rev-vdW-DF2 predicts that a single Cl adatom on bare RuO2(110) has a distance to the closest Ru atom at the energetically most favorable site of 2.29 Å, a height above the topmost atom of the clean surface at the most stable adsorption site of 1.11 Å, a QTAIM (Bader) charge at the minimum-energy site of -0.42 e and a size of the adatom's Hirshfeld spin moment at its lowest-energy binding site of 0.01 μ_B.

DFT (PBEsol) predicts that an osmium adatom on ruthenium (101̄0) (remark: functionals disagree on its spin) has an adatom–Ru bond length (shortest) at the lowest-barrier diffusion transition state of 2.32 Å, a vertical distance above the clean surface's outermost atom at the saddle of the minimum-barrier hop of 1.43 Å, a q_Bader at the saddle point of the easiest hop of -0.17 e and an adatom spin moment magnitude (Hirshfeld) at the lowest-barrier hopping saddle point of 0.00 μ_B.